Calculated properties

amorphous SiO2 with 4.1 OH per nm², C atom (in C2H5Ga; bonded to 3 H and C) of the adsorbed product of the step O-H* + O-GaEt2* → (O)2GaEt* + C2H6 (earlier: GaEt3 binds at O-H and loses Et as C2H6), coverage 0.69 per nm²
functional: r²SCAN on r²SCAN+rVV10 geometries
remark: one small patch, and a learned potential made the glass; the surface is metastable, as it has a lower form; the product may have lower forms
ground-state QTAIM charge of C: 0.01 e
Bader charge on C in the core-hole state, including the charge of the hole: -1.09 e
ΔN_Bader of the adsorbate (core-hole state minus ground state, overestimates charge transfer): 0.12